First-principles data

| Compound | System | Functional | Remark | Result |
|---|---|---|---|---|
| P_In near the Al2O3/In-terminated InP(001) interface | interface 1 (Al2O3 on the upper cation-terminated (001) face of InP), 0.9 Å into InP, bonded to 2 O + 2 P | r²SCAN | one site in one model; includes a wider rearrangement of the stack; the same calculation in HSE06 missed its lab check | thermodynamic charge transition level ε(+2/0) referenced to the InP valence band maximum 0.83 eV |
| dangling bond on an In atom bonded to two P and one O, close to the interface of In-terminated InP(001) with HfO2 | depth 1.0 Å in InP from interface 2, between its lower cation-terminated (001) face and HfO2 | HISS | one site in one model; one charge is only metastable; the carrier is trapped on other atoms nearby; the same calculation in HSE06 failed its lab check on Si and SiC | thermodynamic charge transition level ε(+1/0) referenced to the InP valence band maximum 2.19 eV; thermodynamic charge transition level ε(+1/-1) referenced to the InP valence band maximum 2.03 eV; thermodynamic charge transition level ε(0/-1) referenced to the InP valence band maximum 1.87 eV |